DFT results

We ran HSE06 on Ni at a substitutional site in Si-I (charge -2, spin 1, about C3v symmetry, nucleus: Si with 4 Si at 2.34 to 2.36 Å, 3.95 Å from the atom with the most spin, mean of 3 alike) (remark: the isotropic part lacks core polarization) and found that its isotropic ²⁹Si hyperfine coupling a is 5.43 MHz and its axial ²⁹Si hyperfine coupling b (A∥ = a + 2b) is 0.23 MHz.